H12Si108 model of a-Si:H with 10% H, one NH3 molecule, at one cell's lowest site, centred 2.64 Å from the nearest atom of the undisturbed glass, closest contact H to H 1.87 Å, at rest / r2SCAN+rVV10 (remark: a learned potential made the glass; bonds of the glass change; counted from a lower form of the glass) / net charge of the molecule from Bader analysis: -0.01 e / length of the molecule's longest bond: 1.032 Å / maximum host-atom displacement: 3.04 Å / glass strain energy: 0.64 eV
iron interstitial embedded in the layer of an unsupported 2H-MoTe2 monolayer / r2SCAN+rVV10 + spin-orbit coupling (remark: such values missed their lab check) / transition level ε(+/2+) measured from the VBM: -0.64 eV / transition level ε(+/2+) measured down from the CBM: 1.68 eV / CTL (+2/+1) w.r.t. vacuum: -5.59 eV / transition level ε(0/+) measured from the VBM: 0.27 eV / transition level ε(0/+) measured down from the CBM: 0.77 eV / CTL (+1/0) w.r.t. vacuum: -4.68 eV
hydroxylated (-111) face of monoclinic-phase HfO2 bearing 2.3 terminal and 2.3 bridging OH groups per square nanometer, Cl atom (bonded to Hf of the surface) of reacted SiCl2 (split into ClSi (on Hf and O) and Cl (on Hf)), coverage 0.76 per nm² / r2SCAN+rVV10 (remark: other products may be lower) / Cl–Hf bond length to the surface: 2.48 Å / Δz above the uppermost heavy atom of the adsorbate-free surface: 0.9 Å
alpha-quartz GeO2 (P3121), interstitial Cu, with the pure elements as reservoirs / rev-vdW-DF2 with HSE06 band edges (remark: a lower state may be missing; not checked against measurements) / formation energy (E_F = E_g/2): 0.33 eV / stable charge state q at midgap E_F: 1 e
amorphous In-Ga-Zn-O (In:Ga:Zn = 3:2:1), O atom (bonded to 1 In, 1 Ga and 1 Zn; 2.91 Å from the defect) at an O vacancy (charge +2; the missing O was bonded to 2 In and 1 Zn; nearest metals In at 2.3 Å, In at 2.6 Å, Zn at 2.8 Å, Ga at 2.9 Å and Ga at 3.4 Å) / HSE06 on r2SCAN geometries (remark: such values missed their lab check; a learned potential made the glass) / C_Q(¹⁷O): 5.01 MHz
Ru(0001)-(2×2) with 0.25 ML of O in hcp sites, C atom (bonded to 3 H and B; C-B 1.64 Å) of intact adsorbed BMe3, coverage 0.99 per nm² / RPBE ΔSCF on r2SCAN+rVV10 geometries (remark: its lab check passed, but had no case like this) / C 1s core-level binding energy (CLBE, Fermi-level reference, aligned to one measured peak): 282.73 eV
hydroxylated α-Al2O3(0001), with 15.3 bridging OH per nm², reaction (O)2AlCl* + H2O → (O)2Al(OH)* + HCl (co-reactant's ligand exchange; following O-H* + AlCl3 → O-AlCl2* + HCl and then O-H* + O-AlCl2* → (O)2AlCl* + HCl; the grafted Al is bonded to two O and one OH of the surface), 1.37 nm² cell / r2SCAN+rVV10 / ZPE correction to the adsorption energy of the unreacted adsorbed state: 0.10 eV / zero-point energy correction to the reaction energy from the separated reactants to the separated products: -0.07 eV
beta-trisilicon tetranitride, Sb_Si center, in its lowest form at each charge / r2SCAN meta-GGA (remark: not checked against measurements) / defect relaxation volume in charge state -1 at E_F = E_VBM: 9.1 Å^3 / relaxation volume ΔV_rel of the -1 charge state, Fermi energy at the conduction band edge: 6.8 Å^3 / change in formation energy per unit tensile biaxial strain in the (001) plane for charge state -1 with the Fermi level at the valence band maximum: -340 meV/% / lowest slope of formation energy vs. tensile strain among defect orientations, uniaxial stress along [100], charge -1, Fermi level at the valence band maximum: -241 meV/% / max. dE_f/dε over orientations (uniaxial stress ∥ [100], tensile ε > 0, q = -1, E_F = E_VBM): 25 meV/%
Mo (molybdenum) (Im-3m), edge dislocation with Burgers vector 1/2⟨111⟩, Burgers vector 1/2⟨111⟩, line along ⟨112⟩, glide plane (110), dipole array with cores 24 Å apart / DFT (PBEsol) (remark: not checked against measurements) / E_core (r_c = b): 0.587 eV/Å / dislocation energy per unit length, including core and elastic contributions: 1.648 eV/Å / prelogarithmic energy factor: 0.646 eV/Å / ΔV/L of the dislocation: 2.7 Å³/Å
fragmentation of gaseous SiH(OSiH3) into SiH and SiH3O⁻ upon electron capture / CCSD(T)//ωB97X-D3(BJ) (remark: not checked against measurements) / E_th (thermochemical, 0 K): 2.07 eV
reaction TaI5(gas) + 13/4 SiH4(gas) ⟶ TaSi2(solid) + 5/4 SiI4(gas) + 13/2 H2(gas) / ωB97M-V with measured sublimation enthalpies and rev-vdW-DF2's formation energy of the solid (remark: this method missed its lab check) / enthalpy change of the reaction at 298 K: -2.52 eV
InGaZnO4 (amorphous, quench rate = 270 K/ps), In atom (neighbours O at 2.04, 2.10, 2.15, 2.19 and 2.27 Å; nearest metal Ga at 3.21 Å), defect-free, quenched sample 3 / r2SCAN ΔSCF (remark: not checked against measurements; a learned potential made the glass) / In 3d core-level binding energy shift relative to the In average in the defect-free film: 0.46 eV
La3InC (Pm-3m), r2SCAN structure / r2SCAN + spin-orbit coupling / specific Sharvin conductance, (001) plane: 0.181 ×10¹⁵ S/m² / specific Sharvin conductance, (110) plane: 0.178 ×10¹⁵ S/m² / specific Sharvin conductance, (111) plane: 0.179 ×10¹⁵ S/m²
clean (100)-oriented TiN surface, reaction [C2H3O2]* + Mo(C6H6)2 → [C2H3O2]Mo(C6H6)* + C6H6 at a full inhibitor layer of acetic acid (bound by AcOH → C2H3O2* + ½ H2; 5.6 per nm²), 1.78 nm² cell, gas at 10 Pa / transition-state theory on r2SCAN+rVV10 (remark: not checked against measurements; from a constrained structure, not a true saddle; with estimated vibrations) / Arrhenius activation energy for reaction from the adsorbed state (250 °C): 3.63 eV / log₁₀ of the Arrhenius prefactor for the surface reaction starting from the adsorbed state, in s⁻¹, at 250 °C: 12.7 / log10 of the rate constant from the adsorbed state in s⁻¹ at 250 °C: -22.3 / log10(k_rev/s⁻¹) at 250 °C: -3.9
ordered Si0.5Ge0.5 (F-43m), lattice Si atom given an initial recoil energy, bonded to 4 Ge, 144-atom cell at 0 K, kicked along [-1 1 0.2], 43° from pointing at a bonded neighbour, on a line that passes 0.5 Å from the Si atom 3.9 Å ahead, one trajectory after a recoil of 11.9 eV / PBEsol on r2SCAN geometries (remark: not checked against measurements) / max. PE over trajectory frames (perfect lattice taken as zero): 8.55 eV
P2O5-SiO2 glass with an atomic ratio Si:P of 8:1 (model composition Si32P4O74), reaction Si-O + HBr → Si-Br + H-O of one molecule with one Si-O bond, at the bond with the lowest transition state found / PBE0-D3(BJ) on r2SCAN+rVV10 geometries (remark: barely checked against measurements; the glass is a bond-switching model; probably about 0.2 eV too low, to judge by coupled cluster on molecules) / E_a (from the molecule's lowest state next to the bond): 0.90 eV
substrate-free Hf0.5Zr0.5O2 film with a thickness of 12 cation layers, cut parallel to the (101) plane of the polar Pca21 crystal, polar axis c, Hf and Zr in alternate planes, bare / r2SCAN+rVV10 (remark: not checked against measurements; it may have no barrier to the lower form; only metastable) / effective coordination number (ECN) in cation layer 1, counting from the positively polarised face: 5.2 / effective coordination number (ECN) in cation layer 2, counting from the positively polarised face: 6.6 / effective coordination number (ECN) in cation layer 3, counting from the positively polarised face: 6.7 / effective coordination number (ECN) in cation layer 4, counting from the positively polarised face: 6.6 / effective coordination number (ECN) in cation layer 5, counting from the positively polarised face: 6.6 / effective coordination number (ECN) in cation layer 6, counting from the positively polarised face: 6.5
HF-mediated Nb–O bond scission in the Nb2O5 model cluster NbO(OH)2-ONbO(OH)2 in water, 3 further explicit waters, etchant at 1 mol/L, an alternative to the lowest path found, a path on which the metal first binds the new group / ωB97M-V/C-PCM//B3LYP-D4 (remark: this method missed its lab check; rough, as a constrained structure stands in for a saddle; the metal has fewer neighbors than in many solids, so may react far more easily than its film; the metal may hold too few waters; ωB97M-V's barriers on metals are below measured ones; forms with a further bridge, which can be much lower, were left out) / Δ‡G at 25 °C (greatest increase from the reactants or any preceding local minimum): 93.6 kJ/mol
gaseous MoF2(OH), name: difluoro(hydroxo)molybdenum / ωB97X-D3(BJ) / zero point energy (ZPE): 0.469 eV / lowest normal-mode frequency (harmonic): 151 cm-1 / highest normal-mode frequency (harmonic): 3849 cm-1
adsorbate-free C54-TiSi2(001) with respect to amorphous SiO2 with 4.1 surface OH groups/nm², initial uptake of HfCl4 after the inhibitor bis(dimethylamino)dimethylsilane (100 Pa; a full layer wherever it stays), precursor at 10 Pa / transition-state theory on optB88-vdW//r2SCAN+rVV10 (no better than guessing on published processes) (remark: r2SCAN+rVV10 missed its lab check on sticking probabilities; first steps on ideal surfaces, not a film's selectivity; one patch of a glass that a learned potential made; the slab has a lower form; this approach missed its lab check on selectivity; uptake on SiO2 is rough; uptake on TiSi2(001) may be too high) / log10 of the uptake rate on TiSi2(001) over that on SiO2 at 150 °C: -2.0 / log10 of the uptake rate on TiSi2(001) over that on SiO2 at 250 °C: 0.4 / log10 of the uptake rate on TiSi2(001) over that on SiO2 at 350 °C: 0.9
a Si dangling bond (backed by three C) near the interface of Al2O3 on 4H-SiC(0001), 0.8 Å into the 4H-SiC from interface 1, the Si face, (0001), of 4H-SiC against Al2O3, total charge 0, reaction: Si• + H2 → Si-H + H / LC-ωPBE (remark: one path at one site in one model; the same calculation in HSE06 missed its lab check) / E_TS − E_IS: 0.52 eV / energy of the transition state relative to the final state: 0.15 eV / energy change of the reaction (products minus reactants): 0.37 eV
orthorhombic Hf0.5Zr0.5O2 film between (001)-oriented tungsten electrodes, with 6.0 extra oxygen atoms per square nanometer, O atom (bonded to 2 Zr at 2.00 to 2.20 Å and 1 W at 2.23 Å; 2.0 Å into the orthorhombic Hf0.5Zr0.5O2 from the electrode's outer plane that the polarization points towards) in a stack / PBEsol ΔSCF on r2SCAN geometries (remark: atoms' shifts narrowly missed their lab check; one small model of the interface; the stack has a lower, rebuilt form; the oxide's binding energies are probably too high) / O 1s core-electron binding energy (CEBE) from the Fermi level, with one-line calibration to experiment: 530.31 eV
aluminum substituting for nickel at the Σ5 (310)[001] symmetric tilt grain boundary in fluorite NiSi2, one solute atom per 0.92 nm² / r2SCAN meta-GGA (remark: not checked against measurements; the fracture surfaces are metastable; the cut leaves faces that lie above the crystal's plain ones) / Rice-Wang change in work of separation per solute atom, solute at its most stable site on either fracture surface (negative if embrittling): -0.99 eV / change in work of separation per unit area (solute at its most stable site on either fracture surface): -0.17 J m⁻² / free-surface segregation energy ΔE_seg^FS in NiSi2, relative to the solute on a substitutional bulk site, for the most stable site on either fracture surface (negative = segregation favored): -3.13 eV
a vacancy of Se beside a vacancy of Se in the same plane in free-standing monolayer 1T-PtSe2 / rev-vdW-DF2 (remark: such values missed their lab check) / transition level ε(0/+) measured from the VBM: 0.12 eV / transition level ε(0/+) measured down from the CBM: 1.19 eV / CTL (+1/0) w.r.t. vacuum: -5.75 eV / transition level ε(-/0) measured from the VBM: 1.34 eV / transition level ε(-/0) measured down from the CBM: -0.04 eV / CTL (0/-1) w.r.t. vacuum: -4.52 eV